Calculated properties

When CdSnSbP (space group Cc) is calculated with HSE06 with spin-orbit coupling, the band gap with spin-orbit coupling in HSE06 is 0.49 eV, the split-off energy of the valence edge in HSE06 is 0.450 eV, the spin splitting at the valence edge in HSE06 is 23 meV, the linear coefficient of the valence edge's spin splitting in HSE06 is 1.40 eV Å, the share of Rashba's pattern in the valence edge's spins in HSE06 is 77 % and the share of the valence edge's spins on one axis in HSE06 is 91 %.
We ran HSE06 with spin-orbit coupling on Ag2CdSnTe3S (space group Cm) and found that its band gap with spin-orbit coupling in HSE06 is 0.53 eV, its spin splitting at the valence edge in HSE06 is 64 meV, its linear coefficient of the valence edge's spin splitting in HSE06 is 1.06 eV Å, its share of Rashba's pattern in the valence edge's spins in HSE06 is 91 %, its share of the valence edge's spins on one axis in HSE06 is 62 % and its overall share of the valence edge's spins on one axis in HSE06 is 59 %.
When Ag2HgGeTeSe3 (space group Cm) is calculated with HSE06 with spin-orbit coupling, the band gap with spin-orbit coupling in HSE06 is 0.32 eV, the spin splitting at the valence edge in HSE06 is 18 meV, the linear coefficient of the valence edge's spin splitting in HSE06 is 0.98 eV Å, the share of Rashba's pattern in the valence edge's spins in HSE06 is 76 %, the share of the valence edge's spins on one axis in HSE06 is 92 % and the overall share of the valence edge's spins on one axis in HSE06 is 85 %.